Within r2SCAN, EuSbO4 (P2/c) is found to have a volume of 13 Å³ per atom.

Cs2Ag2F9 (I4/m) was studied in r2SCAN, where its volume equals 22 Å³ per atom.